Simulation summary

MS-PBEl gives Ru6CuRhAl16 intermetallic (C2/m) (remark: doubtful: it includes the strain energy of another functional's geometry) an energy of mixing from Ru3CuAl8 and Ru3RhAl8 in the Immm structure of -4.736 meV/atom.